Calculated properties

| Formula | Space group | Functional | Calculated band gap [eV] |
|---|---|---|---|
| monoclinic Cu2MgSiSe2Te2 | C2 | HISS+SOC | 2.2 |